DFT results

When a Mn atom (in C5H5Mn; bonded to 5 C, and to 2 O of the surface) of the adsorbed product of the step O-H* + MnCp2 → O-Mn(C5H5)* + CpH on α-cristobalite SiO2(101) with 4.9 single silanols per nm² (coverage 0.61 per nm²) is calculated with PBEsol ΔSCF on r2SCAN+rVV10 geometries (remark: not checked against measurements; the product may have lower forms; less sure, as electrons probably drifted into a level that the hole pulls down; about the mean of a spin-split line; less sure for a transition metal in a compound), the core-level Mn 2p3/2 binding-energy shift (relative to Mn bonded to 8 C in gaseous Mn(MeCp)(CO)3) is 0.05 eV.